Relaxed structures from a DFT study of Hf(NEtMe)4 adsorbed on GaN(0001), with OH on three in four of the top Ga atoms and H2O on the rest

They can include metastable forms and reference structures, such as a clean host or a free molecule. Learned potentials proposed many of the starting structures, and made any amorphous part.

A slab (C12Ga48H56HfN52O12), relaxed in r2SCAN+rVV10 with the first 57 atoms held:
181
Lattice="11.0056 0 0 -5.5028 9.5311 0 0 0 36" pbc="T T F"
H 1.828 0.011 5
H -0.904 1.588 5.001
H 1.827 3.166 5.001
H 7.331 3.188 5
H 4.599 4.765 5.001
H 7.33 6.343 5
H 1.828 6.365 5.001
H -0.904 7.942 5.001
H 1.827 9.52 5.001
N 7.339 0.003 6.021
N 4.586 1.588 5.954
N 10.085 1.588 6.021
N 1.836 3.18 6.021
N 7.339 3.174 6.02
N -0.917 4.766 5.954
N 4.582 4.765 6.021
N -3.667 6.357 6.02
N 1.836 6.351 6.021
N -0.921 7.942 6.021
N 4.586 7.942 5.954
N -3.667 9.528 6.02
Ga 3.708 0.068 6.604
Ga 0.917 1.588 6.64
Ga 6.341 1.589 6.604
Ga 3.708 3.109 6.604
Ga -1.795 3.245 6.604
Ga 0.839 4.766 6.604
Ga 6.42 4.765 6.64
Ga -1.795 6.286 6.604
Ga 3.708 6.422 6.604
Ga 0.917 7.942 6.64
Ga 6.342 7.943 6.604
Ga 3.708 9.463 6.603
N 3.668 0 8.56
N 9.171 0 8.56
N 0.917 1.589 8.56
N 6.42 1.589 8.56
N -1.834 3.177 8.56
N 3.668 3.177 8.56
N 0.917 4.766 8.56
N 6.42 4.766 8.56
N -1.834 6.354 8.56
N 3.668 6.354 8.56
N -4.586 7.943 8.56
N 0.917 7.943 8.56
Ga 1.834 0 9.198
Ga 7.337 0 9.198
Ga -0.917 1.589 9.198
Ga 4.586 1.589 9.198
Ga 1.834 3.177 9.198
Ga 7.337 3.177 9.198
Ga -0.917 4.766 9.198
Ga 4.586 4.766 9.198
Ga -3.668 6.354 9.198
Ga 1.834 6.354 9.198
Ga -0.917 7.943 9.198
Ga 4.586 7.943 9.198
N -0.91 1.598 11.126
N 1.834 3.182 11.146
N 7.333 3.166 11.143
N -0.915 4.776 11.141
N 4.59 4.771 11.142
N 7.336 6.342 11.132
N 1.827 6.36 11.146
N -0.911 7.945 11.143
N 4.583 7.954 11.132
N -3.658 9.528 11.133
N 1.824 9.528 11.149
N 4.586 1.59 11.159
Ga 9.169 0.02 11.77
Ga 0.921 1.579 11.771
Ga 6.418 1.582 11.823
Ga -1.831 3.185 11.778
Ga 3.671 3.183 11.785
Ga 0.911 4.774 11.799
Ga 6.428 4.755 11.792
Ga -1.839 6.363 11.791
Ga 3.665 6.368 11.769
Ga -4.582 7.936 11.761
Ga 0.912 7.942 11.821
Ga -1.828 9.524 11.805
N 9.183 0.038 13.701
N 0.936 1.573 13.699
N -1.827 3.189 13.702
N 3.669 3.206 13.746
N 6.426 4.741 13.734
N -1.85 6.37 13.726
N 3.674 6.385 13.711
N 6.423 7.93 13.686
N 6.414 1.57 13.792
N 0.913 4.771 13.762
N 0.909 7.936 13.774
N -1.83 9.519 13.759
Ga 1.823 3.172 14.298
Ga 4.598 4.795 14.302
Ga 4.6 7.978 14.271
Ga -0.897 1.621 14.357
Ga 4.569 1.59 14.395
Ga 7.365 3.163 14.395
Ga -0.937 4.772 14.375
Ga 7.334 6.347 14.375
Ga 1.846 6.356 14.413
Ga -0.927 7.936 14.422
Ga -3.674 9.515 14.356
Ga 1.862 9.517 14.407
O -0.609 1.767 16.168
O 4.196 1.784 16.175
O 1.841 2.886 16.206
O 7.732 3.104 16.19
O -1.001 4.988 16.194
O 4.657 5.128 16.205
O 2.262 6.324 16.19
O 6.916 6.259 16.156
O 4.691 8.288 16.189
O 2.188 9.318 16.213
O -3.917 9.39 16.189
O -1.023 7.725 16.289
H 2.684 2.344 16.382
H 1.003 2.382 16.43
H 5.537 5.65 16.377
H 3.837 5.663 16.427
H -1.06 6.731 16.354
H 5.562 8.779 16.369
H 3.896 8.852 16.408
H -1.784 4.513 16.519
H 1.862 8.448 16.488
H -3.272 8.763 16.545
H 9.61 2.167 16.569
H 6.979 2.874 16.745
H 4.442 1.074 16.807
H 1.555 6.33 16.894
H -3.485 6.57 16.874
H 2.708 4.608 17.978
H 7.273 1.051 18.11
H 7.717 4.869 18.153
H 2.801 1.544 18.32
H 5.116 2.441 18.261
H 0.28 4.612 18.48
N 0.773 6.632 18.541
H 2.765 7.416 18.55
H -4.423 8.242 18.53
N -2.809 6.892 18.603
N 4.599 0.447 18.661
H -1.633 5.126 18.691
H 6.126 6.57 18.715
Hf -0.932 7.892 18.726
C -2.664 5.453 18.845
H -2.95 9.405 18.753
C 3.196 0.739 18.95
H 1.509 8.576 18.888
C 6.88 1.482 19.033
C 5.375 1.651 18.982
C 2.349 4.696 19.001
C -4.144 7.318 19.047
C 0.935 5.266 19.062
C 1.799 7.53 19.061
H 7.346 2.461 19.176
H 2.344 3.694 19.438
H 3.059 5.294 19.576
H 7.182 0.854 19.873
H -2.947 5.166 19.866
H 3.042 1.029 20
H 5.031 2.04 19.955
H 0.61 5.218 20.113
H 1.956 7.42 20.143
C -4.292 7.525 20.551
H 5.695 7.839 20.789
N -0.847 7.933 20.789
H -1.276 5.871 20.916
H -3.596 8.287 20.908
H 4.819 0.45 21.097
H 6.916 6.606 21.104
C -1.036 6.717 21.559
C -0.682 9.065 21.684
H 1.476 8.99 21.9
H -0.146 6.434 22.136
H -1.866 6.828 22.276
H -1.551 9.123 22.366
C 0.589 9.046 22.534
H 6.156 0.427 23.132
H 0.612 8.201 23.224

A slab (C12Ga48H56HfN52O12), relaxed in r2SCAN+rVV10 with the first 57 atoms held:
181
Lattice="11.0056 0 0 -5.5028 9.5311 0 0 0 36" pbc="T T F"
H 1.828 0.011 5
H -0.904 1.588 5.001
H 1.827 3.166 5.001
H 7.331 3.188 5
H 4.599 4.765 5.001
H 7.33 6.343 5
H 1.828 6.365 5.001
H -0.904 7.942 5.001
H 1.827 9.52 5.001
N 7.339 0.003 6.021
N 4.586 1.588 5.954
N 10.085 1.588 6.021
N 1.836 3.18 6.021
N 7.339 3.174 6.02
N -0.917 4.766 5.954
N 4.582 4.765 6.021
N -3.667 6.357 6.02
N 1.836 6.351 6.021
N -0.921 7.942 6.021
N 4.586 7.942 5.954
N -3.667 9.528 6.02
Ga 3.708 0.068 6.604
Ga 0.917 1.588 6.64
Ga 6.341 1.589 6.604
Ga 3.708 3.109 6.604
Ga -1.795 3.245 6.604
Ga 0.839 4.766 6.604
Ga 6.42 4.765 6.64
Ga -1.795 6.286 6.604
Ga 3.708 6.422 6.604
Ga 0.917 7.942 6.64
Ga 6.342 7.943 6.604
Ga 3.708 9.463 6.603
N 3.668 0 8.56
N 9.171 0 8.56
N 0.917 1.589 8.56
N 6.42 1.589 8.56
N -1.834 3.177 8.56
N 3.668 3.177 8.56
N 0.917 4.766 8.56
N 6.42 4.766 8.56
N -1.834 6.354 8.56
N 3.668 6.354 8.56
N -4.586 7.943 8.56
N 0.917 7.943 8.56
Ga 1.834 0 9.198
Ga 7.337 0 9.198
Ga -0.917 1.589 9.198
Ga 4.586 1.589 9.198
Ga 1.834 3.177 9.198
Ga 7.337 3.177 9.198
Ga -0.917 4.766 9.198
Ga 4.586 4.766 9.198
Ga -3.668 6.354 9.198
Ga 1.834 6.354 9.198
Ga -0.917 7.943 9.198
Ga 4.586 7.943 9.198
N -0.913 1.602 11.133
N 1.835 3.172 11.141
N 7.336 3.164 11.145
N -0.918 4.775 11.141
N 4.588 4.77 11.143
N 7.338 6.341 11.133
N 1.83 6.357 11.14
N -0.912 7.941 11.144
N 4.585 7.956 11.136
N -3.667 9.525 11.13
N 4.59 1.591 11.154
N 1.823 9.53 11.152
Ga 9.166 0.023 11.773
Ga 0.918 1.575 11.78
Ga 6.418 1.585 11.83
Ga -1.831 3.19 11.792
Ga 3.669 3.178 11.782
Ga 0.914 4.765 11.783
Ga 6.429 4.753 11.785
Ga -1.838 6.359 11.803
Ga 3.665 6.369 11.765
Ga -4.579 7.932 11.769
Ga 0.915 7.938 11.818
Ga -1.836 9.526 11.787
N 9.176 0.043 13.707
N 0.931 1.566 13.712
N -1.828 3.202 13.727
N 3.666 3.199 13.746
N 6.423 4.735 13.721
N 0.923 4.756 13.725
N -1.855 6.362 13.746
N 3.678 6.388 13.712
N 6.424 7.919 13.701
N -1.845 9.525 13.718
N 6.411 1.575 13.81
N 0.919 7.921 13.771
Ga 1.821 3.166 14.305
Ga 4.598 4.789 14.275
Ga 4.598 7.984 14.264
Ga -0.9 1.624 14.366
Ga 4.552 1.579 14.385
Ga 7.361 3.169 14.414
Ga -0.914 4.782 14.391
Ga 1.85 6.333 14.389
Ga 7.319 6.339 14.391
Ga -0.934 7.946 14.398
Ga -3.668 9.508 14.374
Ga 1.855 9.507 14.409
O 4.152 1.635 16.184
O -0.633 1.807 16.177
O 1.856 2.871 16.226
O 7.684 3.341 16.22
O 4.582 5.02 16.196
O -0.661 5.098 16.178
O 2.183 6.07 16.188
O 6.976 6.256 16.211
O -1.001 8.194 16.216
O 4.665 8.251 16.177
O -3.964 9.363 16.197
O 2.24 9.37 16.208
H 2.674 2.29 16.401
H 3.699 5.467 16.416
H 5.37 5.599 16.427
H 3.842 8.768 16.422
H 5.528 8.759 16.375
H 1.011 2.389 16.456
H 4.228 0.74 16.552
H 9.566 2.15 16.588
H 7.426 5.469 16.561
H 1.425 5.617 16.589
H -3.346 8.712 16.563
H -1.202 4.525 16.732
H -0.922 7.334 16.654
H 1.553 8.89 16.687
H 7.015 2.952 16.797
H 6.396 1.464 18.037
H 3.846 6.566 18.247
H 5.191 2.727 18.301
H -1.457 6.21 18.443
H 5.551 6.96 18.482
H -1.798 3.685 18.626
H 4.2 0.517 18.723
C 5.803 1.98 18.814
H -0.096 4.184 18.761
C 4.642 6.646 18.999
H 3.097 4.378 19.106
C -1.077 4.24 19.237
C -1.514 5.683 19.41
H -3.199 7.808 19.367
C 4.88 0.946 19.463
H 8.34 1.337 19.577
N 6.692 2.663 19.741
N 4.852 5.385 19.681
H 4.345 7.461 19.677
H 5.438 0.12 19.907
C 3.611 4.708 20.028
N -2.849 5.791 19.951
H -0.801 6.199 20.074
H 4.276 1.409 20.247
H -1.012 3.737 20.204
C 7.68 1.782 20.338
H 2.252 6.383 20.298
C -3.19 7.169 20.264
Hf 6.583 4.585 20.411
H 3.859 3.786 20.575
H 6.813 7.238 20.71
H 7.227 0.96 20.907
C 2.641 5.536 20.866
H 8.312 2.336 21.039
H -2.486 7.611 20.984
H 1.789 4.929 21.18
H 3.139 5.925 21.758
H 5.496 2.575 22.308
N 6.509 4.387 22.449
H -3.203 5.978 22.888
C 5.79 3.293 23.084
H 3.833 4.213 23.217
C 7.169 5.253 23.405
H 6.473 2.749 23.76
C 4.548 3.708 23.869
H 6.467 5.82 24.032
H 7.817 4.676 24.084
H 4.059 2.834 24.305
H 4.798 4.387 24.686

A slab (C12Ga48H56HfN52O12), relaxed in r2SCAN+rVV10 with the first 57 atoms held:
181
Lattice="11.0056 0 0 -5.5028 9.5311 0 0 0 36" pbc="T T F"
H 1.828 0.011 5
H -0.904 1.588 5.001
H 1.827 3.166 5.001
H 7.331 3.188 5
H 4.599 4.765 5.001
H 7.33 6.343 5
H 1.828 6.365 5.001
H -0.904 7.942 5.001
H 1.827 9.52 5.001
N 7.339 0.003 6.021
N 4.586 1.588 5.954
N 10.085 1.588 6.021
N 1.836 3.18 6.021
N 7.339 3.174 6.02
N -0.917 4.766 5.954
N 4.582 4.765 6.021
N -3.667 6.357 6.02
N 1.836 6.351 6.021
N -0.921 7.942 6.021
N 4.586 7.942 5.954
N -3.667 9.528 6.02
Ga 3.708 0.068 6.604
Ga 0.917 1.588 6.64
Ga 6.341 1.589 6.604
Ga 3.708 3.109 6.604
Ga -1.795 3.245 6.604
Ga 0.839 4.766 6.604
Ga 6.42 4.765 6.64
Ga -1.795 6.286 6.604
Ga 3.708 6.422 6.604
Ga 0.917 7.942 6.64
Ga 6.342 7.943 6.604
Ga 3.708 9.463 6.603
N 3.668 0 8.56
N 9.171 0 8.56
N 0.917 1.589 8.56
N 6.42 1.589 8.56
N -1.834 3.177 8.56
N 3.668 3.177 8.56
N 0.917 4.766 8.56
N 6.42 4.766 8.56
N -1.834 6.354 8.56
N 3.668 6.354 8.56
N -4.586 7.943 8.56
N 0.917 7.943 8.56
Ga 1.834 0 9.198
Ga 7.337 0 9.198
Ga -0.917 1.589 9.198
Ga 4.586 1.589 9.198
Ga 1.834 3.177 9.198
Ga 7.337 3.177 9.198
Ga -0.917 4.766 9.198
Ga 4.586 4.766 9.198
Ga -3.668 6.354 9.198
Ga 1.834 6.354 9.198
Ga -0.917 7.943 9.198
Ga 4.586 7.943 9.198
N -0.913 1.602 11.132
N 1.836 3.171 11.142
N 7.334 3.162 11.142
N -0.917 4.774 11.142
N 4.586 4.77 11.14
N 7.34 6.34 11.134
N 1.828 6.358 11.141
N -0.914 7.942 11.147
N 4.587 7.953 11.135
N -3.667 9.526 11.133
N 4.589 1.59 11.153
N 1.824 9.526 11.15
Ga 9.169 0.02 11.769
Ga 0.916 1.577 11.781
Ga 6.417 1.58 11.824
Ga -1.835 3.189 11.79
Ga 3.672 3.178 11.782
Ga 0.915 4.765 11.784
Ga 6.426 4.752 11.781
Ga -1.836 6.357 11.806
Ga 3.664 6.368 11.765
Ga -4.578 7.931 11.769
Ga 0.912 7.937 11.819
Ga -1.836 9.529 11.793
N 3.658 0 13.729
N 9.183 0.037 13.701
N 0.925 1.569 13.717
N -1.837 3.2 13.723
N 3.671 3.196 13.746
N 6.418 4.734 13.712
N 0.924 4.755 13.727
N 3.675 6.386 13.71
N 6.427 7.918 13.702
N 6.411 1.564 13.797
N -1.85 6.358 13.754
N 0.914 7.92 13.773
Ga 1.825 3.165 14.297
Ga 4.596 4.79 14.283
Ga 4.6 7.978 14.266
Ga -0.908 1.623 14.367
Ga 4.561 1.578 14.393
Ga 7.351 3.163 14.402
Ga -0.918 4.774 14.394
Ga 1.847 6.335 14.393
Ga 7.32 6.333 14.383
Ga -0.937 7.947 14.407
Ga -3.671 9.508 14.373
Ga 1.862 9.503 14.397
O 4.225 1.719 16.211
O -0.688 1.833 16.178
O 1.939 2.889 16.216
O 7.569 3.262 16.223
O -0.724 5.038 16.196
O 4.604 5.061 16.201
O 2.193 6.117 16.191
O 6.959 6.215 16.197
O -1.041 8.207 16.219
O 4.68 8.221 16.188
O -3.962 9.393 16.194
O 2.293 9.355 16.184
H 2.807 2.352 16.381
H 3.739 5.532 16.424
H 5.431 5.623 16.388
H 3.849 8.74 16.418
H 5.535 8.733 16.388
H 1.157 2.364 16.505
H 7.44 5.442 16.538
H 9.459 2.023 16.585
H 1.449 5.674 16.624
H -3.287 8.826 16.597
H 4.291 0.858 16.654
H 6.826 2.881 16.707
H -0.96 4.239 16.682
H -0.974 7.371 16.701
H 1.61 8.904 16.694
H 6.18 1.197 17.971
H -1.765 6.017 18.132
H 0.682 1.246 18.241
H 0.343 9.034 18.309
H -3.159 6.992 18.565
H 0.246 5.348 18.739
C 6.036 0.47 18.787
H 2.209 1.928 18.826
H 8.177 0.177 18.946
H 4.763 2.866 19
C -2.332 6.411 18.984
H 1.075 6.895 18.952
C 1.288 1.43 19.138
H 5.338 8.71 19.235
N 4.852 0.824 19.547
H -2.763 5.542 19.511
C 0.65 6.038 19.482
C 7.327 0.386 19.601
N 1.581 0.19 19.832
H 0.725 2.129 19.779
C 4.808 2.232 19.9
N -1.523 7.229 19.869
H 1.46 5.525 20.005
H 7.535 1.32 20.126
C -5.149 9.017 20.16
H 1.761 9.118 20.345
Hf -2.049 9.134 20.396
H 3.918 2.452 20.5
H 5.674 2.553 20.495
C -0.426 6.49 20.471
H 6.709 7.053 20.552
H 10.668 0.177 20.673
H -0.814 5.604 21.004
C 6.082 7.8 21.043
H 0.044 7.121 21.234
H 5.13 7.321 21.278
H -4.45 8.076 21.989
H 0.163 9.151 22.229
N -1.882 9.498 22.4
H 1.709 0.737 22.765
C -0.579 9.331 23.02
C 2.623 0.49 23.309
H 5.233 0.743 23.502
H -0.803 7.253 23.581
H 2.976 1.411 23.8
C -0.502 8.198 24.039
H -3.151 9.314 24.106
H 0.514 8.09 24.425
H -1.16 8.385 24.89

A slab (C12Ga48H56HfN52O12), relaxed in r2SCAN+rVV10 with the first 57 atoms held:
181
Lattice="11.0056 0 0 -5.5028 9.5311 0 0 0 36" pbc="T T F"
H 1.828 0.011 5
H -0.904 1.588 5.001
H 1.827 3.166 5.001
H 7.331 3.188 5
H 4.599 4.765 5.001
H 7.33 6.343 5
H 1.828 6.365 5.001
H -0.904 7.942 5.001
H 1.827 9.52 5.001
N 7.339 0.003 6.021
N 4.586 1.588 5.954
N 10.085 1.588 6.021
N 1.836 3.18 6.021
N 7.339 3.174 6.02
N -0.917 4.766 5.954
N 4.582 4.765 6.021
N -3.667 6.357 6.02
N 1.836 6.351 6.021
N -0.921 7.942 6.021
N 4.586 7.942 5.954
N -3.667 9.528 6.02
Ga 3.708 0.068 6.604
Ga 0.917 1.588 6.64
Ga 6.341 1.589 6.604
Ga 3.708 3.109 6.604
Ga -1.795 3.245 6.604
Ga 0.839 4.766 6.604
Ga 6.42 4.765 6.64
Ga -1.795 6.286 6.604
Ga 3.708 6.422 6.604
Ga 0.917 7.942 6.64
Ga 6.342 7.943 6.604
Ga 3.708 9.463 6.603
N 3.668 0 8.56
N 9.171 0 8.56
N 0.917 1.589 8.56
N 6.42 1.589 8.56
N -1.834 3.177 8.56
N 3.668 3.177 8.56
N 0.917 4.766 8.56
N 6.42 4.766 8.56
N -1.834 6.354 8.56
N 3.668 6.354 8.56
N -4.586 7.943 8.56
N 0.917 7.943 8.56
Ga 1.834 0 9.198
Ga 7.337 0 9.198
Ga -0.917 1.589 9.198
Ga 4.586 1.589 9.198
Ga 1.834 3.177 9.198
Ga 7.337 3.177 9.198
Ga -0.917 4.766 9.198
Ga 4.586 4.766 9.198
Ga -3.668 6.354 9.198
Ga 1.834 6.354 9.198
Ga -0.917 7.943 9.198
Ga 4.586 7.943 9.198
N -0.912 1.603 11.132
N 1.836 3.173 11.142
N 7.335 3.163 11.145
N -0.918 4.775 11.14
N 4.588 4.771 11.142
N 7.338 6.339 11.134
N 1.828 6.358 11.14
N -0.913 7.94 11.144
N 4.586 7.956 11.136
N -3.667 9.524 11.129
N 4.59 1.59 11.155
N 1.824 9.53 11.152
Ga 9.169 0.022 11.771
Ga 0.919 1.575 11.776
Ga 6.419 1.584 11.83
Ga -1.832 3.191 11.792
Ga 3.671 3.179 11.781
Ga 0.913 4.766 11.783
Ga 6.428 4.752 11.788
Ga -1.839 6.357 11.804
Ga 3.664 6.369 11.762
Ga -4.578 7.931 11.769
Ga 0.913 7.939 11.815
Ga -1.836 9.526 11.79
N 9.181 0.042 13.706
N 0.933 1.565 13.707
N -1.832 3.203 13.726
N 3.671 3.2 13.745
N 6.42 4.731 13.724
N 0.921 4.758 13.726
N -1.855 6.358 13.748
N 3.674 6.39 13.706
N 6.425 7.919 13.702
N -1.846 9.525 13.722
N 6.412 1.571 13.812
N 0.916 7.923 13.767
Ga 1.823 3.166 14.292
Ga 4.595 4.793 14.282
Ga 4.598 7.981 14.264
Ga -0.898 1.627 14.36
Ga 4.552 1.578 14.387
Ga 7.357 3.163 14.418
Ga -0.914 4.779 14.4
Ga 1.846 6.337 14.385
Ga 7.318 6.337 14.39
Ga -0.937 7.944 14.399
Ga -3.67 9.508 14.377
Ga 1.859 9.503 14.403
O 4.157 1.65 16.19
O -0.604 1.825 16.162
O 1.873 2.899 16.206
O 7.675 3.342 16.225
O -0.662 5.076 16.194
O 4.551 5.085 16.194
O 2.17 6.113 16.19
O 6.967 6.226 16.206
O -1.012 8.162 16.219
O 4.672 8.222 16.186
O -3.961 9.361 16.201
O 2.267 9.36 16.197
H 2.689 2.32 16.393
H 1.026 2.426 16.45
H 3.664 5.543 16.398
H 5.353 5.654 16.409
H 3.85 8.747 16.424
H 5.535 8.726 16.384
H 7.363 5.394 16.521
H 4.215 0.762 16.577
H 9.61 2.17 16.599
H 1.431 5.634 16.597
H -0.923 7.291 16.634
H -3.323 8.734 16.573
H -1.266 4.552 16.733
H 1.596 8.863 16.682
H 7.121 2.83 16.828
H 6.008 0.865 17.844
H 5.161 3.253 17.908
H 10.317 0.6 18.248
H -2.116 6.003 18.464
H 0.471 3.278 18.614
H 8.12 4.428 18.616
H 1.2 1.669 18.669
C 5.963 0.954 18.94
H 8.812 0.044 18.971
H 3.798 1.176 18.978
C 5.455 3.335 18.962
H 5.908 4.319 19.112
C -2.192 5.123 19.106
H -1.14 9.041 19.091
C 9.805 0.441 19.203
H -1.211 4.645 19.153
H 6.69 0.227 19.33
N 6.384 2.288 19.349
C 0.934 2.539 19.273
C 4.571 0.536 19.408
H 4.525 3.32 19.55
H 1.861 2.965 19.666
H 4.855 9.19 19.749
N 9.7 1.658 19.989
C -0.005 2.156 20.414
H 7.422 6.132 20.406
H 4.49 0.587 20.495
C -2.67 5.516 20.493
Hf 7.94 2.438 20.678
H 0.496 1.394 21.036
H -1.914 6.171 20.957
H -0.164 3.028 21.06
N 8.087 4.37 21.346
H 3.954 9.157 21.862
H 5.585 2.502 22.093
N 7.366 1.384 22.325
H 5.342 0.871 22.73
C 6.019 1.737 22.748
C 7.805 4.795 22.704
H 6.922 5.45 22.751
C 9.362 0.022 22.873
H 10.001 0.904 22.948
H -2.358 5.362 23.128
H 1.801 8.988 23.15
C 7.923 0.369 23.195
H 7.625 3.935 23.349
H 4.232 8.802 23.572
H 6.01 2.14 23.772
H 7.86 0.716 24.24

The free adsorbate (C12H32HfN4), relaxed in r2SCAN+rVV10:
49
C12H32HfN4
Hf -0.229 0.156 0.004
C 2.213 -2.463 -2.109
C 1.247 -2.448 -0.927
N 1.268 -1.217 -0.155
C 2.479 -1.051 0.627
H 1.975 -1.657 -2.806
H 3.248 -2.337 -1.786
H 2.149 -3.411 -2.647
H 1.474 -3.302 -0.267
H 0.228 -2.604 -1.296
H 2.387 -0.186 1.291
H 2.67 -1.932 1.259
H 3.373 -0.887 0.01
C 0.751 2.529 3.161
C -0.536 2 2.532
N -0.411 0.67 1.963
C -0.354 -0.386 2.957
H 1.54 2.584 2.409
H 1.097 1.886 3.972
H 0.599 3.529 3.574
H -1.34 2.006 3.285
H -0.847 2.688 1.74
H 0.511 -0.301 3.628
H -0.28 -1.365 2.47
H -1.258 -0.4 3.584
C 2.513 1.777 -1.512
C 1.193 2.475 -1.78
N 0.086 1.851 -1.09
C -1.144 2.607 -1.267
H 2.475 0.733 -1.827
H 2.749 1.796 -0.445
H 3.325 2.272 -2.046
H 1.27 3.53 -1.469
H 1.001 2.499 -2.866
H -1.983 2.119 -0.754
H -1.425 2.697 -2.327
H -1.059 3.626 -0.86
C -3.044 -2.877 0.11
C -2.977 -1.354 0.201
N -1.937 -0.759 -0.618
C -2.211 -0.82 -2.041
H -3.822 -3.269 0.77
H -2.088 -3.317 0.404
H -3.272 -3.211 -0.903
H -2.799 -1.067 1.243
H -3.958 -0.932 -0.073
H -3.182 -0.362 -2.288
H -2.222 -1.845 -2.435
H -1.443 -0.273 -2.6
